Calculated properties

HgGeTe (P3m1) by rVV10 → bulk modulus 22 GPa
Zn4FeTi5 (P4/mmm) by DFT-PBEsol → bulk modulus 134 GPa
AuIrS4 (P2/m) by DFT-r2SCAN → bulk modulus 69 GPa
Sn3Rh4HfLa2 (P-4m2) by PET-MAD-S 1.6 (machine-learned potential) → bulk modulus 106 GPa
PdFe3Ir3 (Cmcm) by MACE-MPA-0 (machine-learned potential) → bulk modulus 201 GPa
ZnHgMgS3 (P3m1) by DFT-PBEsol → bulk modulus 64 GPa
AgHf2As4 (P-4m2) by PET-MAD-S 1.6 (machine-learned potential) → bulk modulus 97 GPa
CdSrO2 (P4/mmm) by DFT-PBEsol → bulk modulus 111 GPa
CoFeReGe (F-43m) by DFT-r2SCAN → bulk modulus 247 GPa
In4Hg3CdLa4Mg4 (P-43m) by PET-OMat-S (machine-learned potential) → bulk modulus 51 GPa
Au8Hf (I4/mmm) by MACE-MPA-0 (machine-learned potential) → bulk modulus 132 GPa
ZnCd2MgTe4 (Pmm2) by PET-OMAD-S (machine-learned potential) → bulk modulus 41 GPa
Zr2CoPtSi2 (C2/m) by DFT-r2SCAN → bulk modulus 192 GPa
Al3In2AsSb4 (R3m) by PET-OMat-S (machine-learned potential) → bulk modulus 45 GPa
GaNb4C2 (R-3m) by PET-MAD-S 1.6 (machine-learned potential) → bulk modulus 181 GPa
In2SeS (R3m) by PBEsol+D3 → bulk modulus 35 GPa
IrCoTi2Ge2 (Pmc2_1) by DFT-PBEsol → bulk modulus 194 GPa
Rh2Ni7 (Fmmm) by DFT-r2SCAN → bulk modulus 224 GPa
AlCo4W (F-43m) by MACE-MPA-0 (machine-learned potential) → bulk modulus 215 GPa
Ag3AuCa (I4mm) by MACE-MPA-0 (machine-learned potential) → bulk modulus 57 GPa
Mo4Nb (C2/m) by MACE-MPA-0 (machine-learned potential) → bulk modulus 299 GPa
AuIr2LiO6 (R3) by MACE-MPA-0 (machine-learned potential) → bulk modulus 169 GPa
TiCo8 (I4/mmm) by MEAM (force field) → bulk modulus 194 GPa
Rh2AuGe (Fm-3m), on the lattice of Rh2CuGe by vdW-DF3-opt2 → bulk modulus 372 GPa
IrGe (P6_3/mmc) by DFT-r2SCAN → bulk modulus 206 GPa
rock-salt indium antimonide, external pressure of 1 GPa by MACE-MPA-0 (machine-learned potential) → bulk modulus 52 GPa [lab value: InSb (zincblende, F-43m) at ambient pressure: bulk modulus 46.5 GPa (ultrasonic)]
Pd6Ta7 (R-3m) by MACE-MPA-0 (machine-learned potential) → bulk modulus 231 GPa
Al2SeS (R3m) by PET-OMat-S+D3(BJ) (machine-learned potential) → bulk modulus 31 GPa
Nb5Mo3 (P4/mmm) by PET-MAD-S 1.6 (machine-learned potential) → bulk modulus 136 GPa
Al5MoRh4 (P4/mmm) by DFT-PBEsol → bulk modulus 204 GPa
MgCd3S3Se (Fmm2) by MACE-MPA-0 (machine-learned potential) → bulk modulus 68 GPa
BiAgCa2Se4 (P2/m) by DFT-PBEsol → bulk modulus 58 GPa